Calculated properties

r2SCAN ΔSCF gives the nearest metal to an H on metal at interstitial H (charge -1) in amorphous indium gallium oxide with an atomic In:Ga ratio of 3:1 (remark: not checked against measurements; a learned potential made the glass; some sites aren't minima in HSE06; some sites include a lasting rearrangement of the glass; most sites probably have a lower form) a 1σ spread of the In 3d core-level binding-energy shift over 13 sites where that atom is In of 0.23 eV.
HSE06 on r2SCAN geometries gives interstitial Ru in amorphous HfAl$_2$O$_5$ (E$_F$ at midgap) (remark: not checked against measurements; a learned potential made the glass) a charge state with the lowest formation energy of 2 e.
HSE06 ΔSCF on r2SCAN geometries gives an In atom (with a share of the trapped electrons; neighbours O at 2.09, 2.12 and 2.28 Å; nearest metal Zn at 2.53 Å; 2.9 Å from the defect) at interstitial H (charge -1; as a hydroxyl; nearest metals Zn at 2.6 Å, Zn at 2.6 Å, Ga at 2.6 Å, Ga at 2.6 Å and In at 2.9 Å) in In-Ga-Zn oxide (amorphous, 1:1:2 metal atomic ratio) (remark: not checked against measurements; a learned potential made the glass; metals trap two of the electrons, and in HSE06 such forms are almost never as stable as charge +1; includes a lasting rearrangement of the glass; without the cell's charged background, about 0.2 eV higher per unit of positive charge) an indium 3d core-level binding energy minus its mean value in the film without defects of -0.25 eV.
r2SCAN-D4/SMD//B3LYP-D4 gives the aqueous cleavage of the Ge-H bond of Ge(GeH3)2F-H (a cluster model of germanium) by OH⁻ (3 further explicit waters, etchant at 1 mol/L, associative path) (remark: this method missed its lab check) a ΔG$_{RC}$ relative to isolated reactants (T = 25 °C) of 31.5 kJ mol⁻¹, a free energy of TS1 with respect to the isolated reactants at 25 °C (Ge–O formation with 2 H transfers) of 30.9 kJ mol⁻¹, a ΔG of the first intermediate (adduct) vs. separated reactants at 25 °C of -3.1 kJ mol⁻¹, a second-intermediate free energy referenced to the free reactants (bond broken, entering group bonded to the centre, 25 °C) of 77.6 kJ mol⁻¹, a free energy of the H-transfer transition state TS3 relative to the isolated reactants at 25 °C of 73.2 kJ mol⁻¹ and a Gibbs energy ΔG of the post-reactive complex relative to the reactants at infinite separation (25 °C) of -27.9 kJ mol⁻¹.